DFT results

At the r2SCAN meta-GGA level, a neutral v_V center in AuVTi2 (P42/mmc, #131) (32-site supercell, all Δμ = 0 relative to the elemental phases) (remark: doubtful) shows a defect formation energy of 1.2 eV.

At the DFT (PBEsol) level, Al6Co5Pt (Cmmm, #65) shows a mean atomic volume of 12 A^3/atom.

At the PET-MAD-S 1.6 (machine-learned potential) level, ordered TaAs0.5P0.5 (Cm, #8) shows an E_form of -0.8 eV atom⁻¹.

According to HSE06 hybrid DFT, ZnAg2La6 (P-3m1, #164) (remark: doubtful: it includes the strain energy of another functional's geometry) has an E_form of -0.1 eV atom⁻¹.

At the PBEsol+U level, OsCrTlO6 (P312, #149) shows a largest local spin magnetic moment μ_spin of 2.687 Bohr magnetons.

According to DFT (PBEsol), HgMg2Zn2SeTe4 (Cm) has a ρ_calc of 5.352 g/cm3, an average nearest-neighbor distance ⟨d_NN⟩ of 2.641 Å, an a of 35.86 Å, a b of 4.391 Å, a c-axis length of 7.655 Å and a β (conventional cell) of 93.68 °.

At the r2SCAN meta-GGA level, a Sb_Bi center in BiSn2Au6 (C2/c, #15) (1 in every 4 substituted) shows an a of 11.57 Å, a b of 9.512 Å, a c-axis length of 7.687 Å, a mean dopant–neighbour distance over the 10 closest atoms of 3.068 Å and a change in average atomic volume of -0.495 %.

At the DFT (PBEsol) level, TaNbCr2Mo8 (C2/m) shows a bulk modulus B of 259 GPa.